{"compound": "rutile-based superlattice of TiO2 and HfO2 layered parallel to the (100) plane", "system": "5 and 1 cation planes in turn, stress-free, space group P2/m, the ideal rutile cell's axes", "method": "DFT (LDA)", "remark": "the same calculation in PBEsol on the r2SCAN+rVV10 structure missed its lab check; the rutile cell can't hold a distortion that may lower it", "clamped-ion permittivity ε_∞,a": 6.95, "bb component of the electronic dielectric tensor": 7.03, "optical-frequency dielectric constant for E ∥ c": 8.17}
{"compound": "anatase-phase TiO2", "system": "(001) film at -3% biaxial strain, space group I41/amd, the ideal anatase cell's axes a ≤ b", "method": "DFT (LDA)", "remark": "the same calculation in PBEsol on the r2SCAN+rVV10 structure missed its lab check; its symmetry isn't settled", "clamped-ion permittivity ε_∞,a": 6.78, "bb component of the electronic dielectric tensor": 6.78, "optical-frequency dielectric constant for E ∥ c": 6.08}
{"compound": "RP-phase Sr3Ti2O7", "system": "(001) film at -1% biaxial strain, space group I4/mmm, the ideal Ruddlesden-Popper cell's axes a ≤ b", "method": "PBEsol on r2SCAN+rVV10 geometries", "remark": "this method missed its lab check", "clamped-ion permittivity ε_∞,a": 5.57, "bb component of the electronic dielectric tensor": 5.57, "optical-frequency dielectric constant for E ∥ c": 5.23}
{"compound": "RP-phase Ca2TiO4", "system": "(001) film at 0% biaxial strain, space group Pbca, the ideal Ruddlesden-Popper cell's axes a ≤ b", "method": "DFT-PBEsol", "remark": "the same calculation in PBEsol on the r2SCAN+rVV10 structure missed its lab check", "clamped-ion permittivity ε_∞,a": 5.13, "bb component of the electronic dielectric tensor": 5.13, "optical-frequency dielectric constant for E ∥ c": 4.80}
{"compound": "perovskite BaTiO3 with 2 Ga for Ti and 1 O vacancy in 8 formula units", "system": "lowest arrangement found, stress-free, space group P4mm, pseudocubic axes a ≤ b ≤ c", "method": "PBEsol on r2SCAN+rVV10 geometries", "remark": "this method missed its lab check", "clamped-ion permittivity ε_∞,a": 5.86, "bb component of the electronic dielectric tensor": 5.86, "optical-frequency dielectric constant for E ∥ c": 5.23}
{"compound": "rutile TiO2", "system": "(001) film strained 25% of the way to the lattice of RhO2, space group P42/mnm, the ideal rutile cell's axes a ≤ b", "method": "DFT-PBEsol", "remark": "the same calculation in PBEsol on the r2SCAN+rVV10 structure missed its lab check", "clamped-ion permittivity ε_∞,a": 7.42, "bb component of the electronic dielectric tensor": 7.42, "optical-frequency dielectric constant for E ∥ c": 8.81}
{"compound": "a (001) superlattice of anatase TiO2 and SiO2", "system": "2 and 2 cation planes in turn, stress-free, space group P21/m, the ideal anatase cell's axes a ≤ b", "method": "DFT (LDA)", "remark": "the same calculation in PBEsol on the r2SCAN+rVV10 structure missed its lab check", "clamped-ion permittivity ε_∞,a": 5.05, "bb component of the electronic dielectric tensor": 4.92, "optical-frequency dielectric constant for E ∥ c": 4.73}
{"compound": "rutile TiO2 supercell of 16 formula units containing 1 oxygen vacancy and 2 N substituting for O", "system": "lowest arrangement found, stress-free, space group Cm, the ideal rutile cell's axes a ≤ b", "method": "PBEsol on r2SCAN+rVV10 geometries", "remark": "this method missed its lab check", "clamped-ion permittivity ε_∞,a": 7.13, "bb component of the electronic dielectric tensor": 7.13, "optical-frequency dielectric constant for E ∥ c": 8.60}
{"compound": "rutile-based superlattice of TiO2 and GeO2 layered parallel to the (110) plane", "system": "2 and 1 cation planes in turn, stress-free, space group Cmmm, the ideal rutile cell's axes a ≤ b", "method": "PBEsol on r2SCAN+rVV10 geometries", "remark": "this method missed its lab check", "clamped-ion permittivity ε_∞,a": 6.23, "bb component of the electronic dielectric tensor": 6.23, "optical-frequency dielectric constant for E ∥ c": 7.49}
{"compound": "SrZrO3 crystallized in a perovskite lattice", "system": "(110) film at 0% biaxial strain, space group P-1, pseudocubic axes a ≤ b", "method": "DFT (LDA)", "remark": "the same calculation in PBEsol on the r2SCAN+rVV10 structure missed its lab check", "clamped-ion permittivity ε_∞,a": 4.64, "bb component of the electronic dielectric tensor": 4.67, "optical-frequency dielectric constant for E ∥ c": 4.67}
{"compound": "TiO2 (anatase, 8 f.u. cell, 3 Hf in place of Ti)", "system": "one quasi-random cell, stress-free, space group P2, the ideal anatase cell's axes a ≤ b", "method": "PBEsol on r2SCAN+rVV10 geometries", "remark": "this method missed its lab check", "clamped-ion permittivity ε_∞,a": 5.75, "bb component of the electronic dielectric tensor": 5.75, "optical-frequency dielectric constant for E ∥ c": 5.29}
{"compound": "a (001) superlattice of rutile TiO2 and ZrO2", "system": "7 and 1 cation planes in turn, stress-free, space group Pmna, the ideal rutile cell's axes a ≤ b", "method": "PBEsol on r2SCAN+rVV10 geometries", "remark": "this method missed its lab check", "clamped-ion permittivity ε_∞,a": 6.83, "bb component of the electronic dielectric tensor": 6.83, "optical-frequency dielectric constant for E ∥ c": 8.09}
{"compound": "Sc/Ta co-substituted anatase TiO2 with 1 Sc and 1 Ta on the Ti sublattice per 8 f.u.", "system": "lowest arrangement found, stress-free, space group P-42m, the ideal anatase cell's axes a ≤ b", "method": "DFT-PBEsol", "remark": "the same calculation in PBEsol on the r2SCAN+rVV10 structure missed its lab check", "clamped-ion permittivity ε_∞,a": 6.32, "bb component of the electronic dielectric tensor": 6.32, "optical-frequency dielectric constant for E ∥ c": 5.71}
{"compound": "perovskite-type SrTiO3 in which zirconium replaces 1 of the titanium atoms in 8 formula units", "system": "stress-free, space group R3, pseudocubic axes a ≤ b ≤ c", "method": "DFT (LDA)", "remark": "the same calculation in PBEsol on the r2SCAN+rVV10 structure missed its lab check", "clamped-ion permittivity ε_∞,a": 5.90, "bb component of the electronic dielectric tensor": 5.90, "optical-frequency dielectric constant for E ∥ c": 5.90}
{"compound": "perovskite SrTiO3 supercell of 8 formula units with 1 Sr replaced by La and another 1 by Li", "system": "lowest arrangement found, stress-free, space group Amm2, pseudocubic axes a ≤ b ≤ c", "method": "DFT (LDA)", "remark": "the same calculation in PBEsol on the r2SCAN+rVV10 structure missed its lab check", "clamped-ion permittivity ε_∞,a": 6.14, "bb component of the electronic dielectric tensor": 6.03, "optical-frequency dielectric constant for E ∥ c": 6.03}
{"compound": "anatase TiO2 with 2 Mg for Ti and 4 Ta for Ti in 12 formula units", "system": "lowest arrangement found, stress-free, space group P-1, the ideal anatase cell's axes a ≤ b", "method": "DFT (LDA)", "remark": "the same calculation in PBEsol on the r2SCAN+rVV10 structure missed its lab check", "clamped-ion permittivity ε_∞,a": 5.65, "bb component of the electronic dielectric tensor": 5.62, "optical-frequency dielectric constant for E ∥ c": 5.19}
{"compound": "RP-phase Sr2TiO4", "system": "stress-free, space group I4/mmm, the ideal Ruddlesden-Popper cell's axes a ≤ b", "method": "DFT (LDA)", "remark": "the same calculation in PBEsol on the r2SCAN+rVV10 structure missed its lab check", "clamped-ion permittivity ε_∞,a": 5.15, "bb component of the electronic dielectric tensor": 5.15, "optical-frequency dielectric constant for E ∥ c": 4.85}
{"compound": "vacancy-containing CaTiO3 perovskite (1 Ca-site and 1 O-site vacancy in 8 formula units)", "system": "lowest arrangement found, stress-free, space group P1, pseudocubic axes a ≤ b ≤ c", "method": "DFT-PBEsol", "remark": "the same calculation in PBEsol on the r2SCAN+rVV10 structure missed its lab check; functionals give different space groups", "clamped-ion permittivity ε_∞,a": 5.80, "bb component of the electronic dielectric tensor": 5.75, "optical-frequency dielectric constant for E ∥ c": 5.58}
{"compound": "rutile TiO2 with 1 Te for Ti in 16 formula units", "system": "stress-free, space group Cm, the ideal rutile cell's axes a ≤ b", "method": "DFT-PBEsol", "remark": "the same calculation in PBEsol on the r2SCAN+rVV10 structure missed its lab check", "clamped-ion permittivity ε_∞,a": 7.73, "bb component of the electronic dielectric tensor": 7.73, "optical-frequency dielectric constant for E ∥ c": 9.37}
{"compound": "rutile cell of 8 TiO2 formula units with substitution of 1 Mg for Ti and 2 F for O", "system": "lowest arrangement found, stress-free, space group C2/m, the ideal rutile cell's axes a ≤ b", "method": "PBEsol on r2SCAN+rVV10 geometries", "remark": "this method missed its lab check", "clamped-ion permittivity ε_∞,a": 5.92, "bb component of the electronic dielectric tensor": 5.92, "optical-frequency dielectric constant for E ∥ c": 7.12}
{"compound": "Be-doped rock-salt MgO (6 Be replacing Mg in 16 formula units)", "system": "one quasi-random cell, stress-free, space group P1, pseudocubic axes a ≤ b ≤ c", "method": "DFT (LDA)", "remark": "the same calculation in PBEsol on the r2SCAN+rVV10 structure missed its lab check; the rock-salt cell is probably only metastable; the rock-salt cell is far from its ideal form", "clamped-ion permittivity ε_∞,a": 3.11, "bb component of the electronic dielectric tensor": 3.09, "optical-frequency dielectric constant for E ∥ c": 3.10}
{"compound": "rutile TiO2", "system": "(110) film strained 25% of the way to the lattice of WO2, space group Imma, the ideal rutile cell's axes a ≤ b", "method": "DFT-PBEsol", "remark": "the same calculation in PBEsol on the r2SCAN+rVV10 structure missed its lab check", "clamped-ion permittivity ε_∞,a": 6.99, "bb component of the electronic dielectric tensor": 6.99, "optical-frequency dielectric constant for E ∥ c": 8.66}
{"compound": "perovskite SrTiO3 with 1 Sr vacancy and 1 O vacancy in 8 formula units", "system": "lowest arrangement found, stress-free, space group Cm, pseudocubic axes a ≤ b ≤ c", "method": "DFT-PBEsol", "remark": "the same calculation in PBEsol on the r2SCAN+rVV10 structure missed its lab check", "clamped-ion permittivity ε_∞,a": 5.92, "bb component of the electronic dielectric tensor": 5.92, "optical-frequency dielectric constant for E ∥ c": 5.80}
{"compound": "anatase TiO2 with 1 Gd for Ti and 1 Ta for Ti in 8 formula units", "system": "lowest arrangement found, stress-free, space group P1, the ideal anatase cell's axes a ≤ b", "method": "DFT (LDA)", "remark": "the same calculation in PBEsol on the r2SCAN+rVV10 structure missed its lab check", "clamped-ion permittivity ε_∞,a": 6.21, "bb component of the electronic dielectric tensor": 6.07, "optical-frequency dielectric constant for E ∥ c": 5.50}